First-principles data

compound; symmetry; method; result
Cd6S4TeSe; C222; r²SCAN; "highest Γ-point phonon frequency of the simulation cell 277.0 cm-1; energy of mixing ΔE_mix (reference states: Cd₃S₂Se and Cd₃S₂Te, both in space group I4̄m2) 1.344 meV atom⁻¹"
cubic KCdCl₃; Pm3̄m; GGA-PBEsol; highest Γ-point phonon frequency of the simulation cell 307.1 cm-1
orthorhombic K₂AuBi; Cmcm; GGA-PBE; highest Γ-point phonon frequency of the simulation cell 144.4 cm-1
rhombohedral BiSbMnFeO₆; R3; PET-OMat-S (machine-learned potential); highest Γ-point phonon frequency of the simulation cell 557.7 cm-1
cubic Cd₄Te₃Se; P4̄3m; GGA-PBE; "highest Γ-point phonon frequency of the simulation cell 151.8 cm-1; energy of mixing ΔE_mix (reference states: CdSe and CdTe, both in space group F4̄3m) 10.05 meV atom⁻¹"
La2Y2ScAl3O12; P-4; MACE-MPA-0+D3(BJ) (machine-learned potential); highest Γ-point phonon frequency of the simulation cell 774.6 cm-1
Ba3CaZr4O12; P-42m; rigid-ion Morse (force field); highest Γ-point phonon frequency of the simulation cell 951.2 cm-1
tetragonal Pd₅Au₃; I4/mmm; GGA-PBEsol; highest Γ-point phonon frequency of the simulation cell 207.9 cm-1
trigonal Sn₃Si; P3m1; GFN1-xTB (tight binding); "highest Γ-point phonon frequency of the simulation cell 336.1 cm-1; enthalpy of mixing ΔH_mix with respect to pure P63/mmc silicon and P63/mmc tin 93.14 meV atom⁻¹"
tetragonal Zn₂TeS; P4̄m2; Stillinger-Weber (force field); "highest Γ-point phonon frequency of the simulation cell 423.3 cm-1; energy of mixing ΔE_mix (reference states: ZnTe and ZnS, both in space group F4̄3m) 46.34 meV atom⁻¹"
orthorhombic Au₂SiP₂; Cmcm; PET-MAD-S 1.6 (machine-learned potential); highest Γ-point phonon frequency of the simulation cell 540.8 cm-1
monoclinic CsKCl₂; C2/m; LDA; "highest Γ-point phonon frequency of the simulation cell 171.5 cm-1; energy of mixing ΔE_mix (reference states: KCl and CsCl, both in space group Pm3̄m) 41.13 meV atom⁻¹"
ZrTi3O8; I-42m; GGA-PBE; highest Γ-point phonon frequency of the simulation cell 770.8 cm-1
monoclinic Cd₃InGaGeO₈; Cm; MACE-MPA-0 (machine-learned potential); highest Γ-point phonon frequency of the simulation cell 686.6 cm-1
AgAuRe2O8; I-4; MACE-MPA-0 (machine-learned potential); highest Γ-point phonon frequency of the simulation cell 931.2 cm-1
zinc-blende SiGe; -; r²SCAN; highest Γ-point phonon frequency of the simulation cell 418.2 cm-1
AlGaO3; R3c; SevenNet-0 (machine-learned potential); "highest Γ-point phonon frequency of the simulation cell 684.6 cm-1; energy of mixing ΔE_mix (reference states: Al₂O₃ and Ga₂O₃, both in space group R3̄c) 0.975 meV atom⁻¹"
monoclinic SiGe₃O₈; C2; GGA-PBEsol; "highest Γ-point phonon frequency of the simulation cell 1040 cm-1; energy of mixing ΔE_mix (reference states: SiO₂ and GeO₂, both in space group P43212) 7.071 meV atom⁻¹"
cubic Cd₄TeSe₃; P4̄3m; r²SCAN; "highest Γ-point phonon frequency of the simulation cell 173.3 cm-1; energy of mixing ΔE_mix (reference states: CdTe and CdSe, both in space group F4̄3m) 11.70 meV atom⁻¹"
cubic AlN; Fm3̄m; GGA-PBEsol; highest Γ-point phonon frequency of the simulation cell 711.4 cm-1
Zr2NiPdSn2; P-4m2; GGA-PBE; "highest Γ-point phonon frequency of the simulation cell 218.6 cm-1; energy of mixing ΔE_mix (reference states: ZrNiSn and ZrPdSn, both in space group F4̄3m) 9.047 meV atom⁻¹"
cubic Ag₄BrCl₃; Pm3̄m; GGA-PBEsol; "highest Γ-point phonon frequency of the simulation cell 173.0 cm-1; energy of mixing ΔE_mix (reference states: AgCl and AgBr, both in space group Fm3̄m) 4.581 meV atom⁻¹"
tetragonal AlGaN₂; P4/mmm; GGA-PBEsol; "highest Γ-point phonon frequency of the simulation cell 641.3 cm-1; energy of mixing ΔE_mix (reference states: AlN and GaN, both in space group Fm3̄m) 35.34 meV atom⁻¹"
Li4Fe4S4TeSe3; P3m1; SevenNet-0 (machine-learned potential); "highest Γ-point phonon frequency of the simulation cell 358.1 cm-1; energy of mixing ΔE_mix (reference states: LiFeSSe and LiFeSTe, both in space group P3m1) 8.007 meV atom⁻¹"